Calculations on CaRe$_{9}$Ru$_{50}$ in P$\bar{6}$2m with r2SCAN yield a modulus of elasticity in shear of 195 GPa and a tensile modulus of 489 GPa.

Calculations on O$_{3}$PbTi in R$\bar{3}$ with r²SCAN+U+rVV10 yield a modulus of elasticity in shear of 31 GPa and a tensile modulus of 76 GPa. Experimentally, O3PbTi (P4mm) has a Young's modulus of 81 GPa (298 K).

With r2SCAN, we obtain for BaNb$_{2}$O$_{6}$ in C222$_{1}$ a modulus of elasticity in shear of 59 GPa and a tensile modulus of 148 GPa.

Calculations on BaCsSiTe$_{3}$ in C2/m with r2SCAN yield a modulus of elasticity in shear of 8 GPa and a tensile modulus of 20 GPa.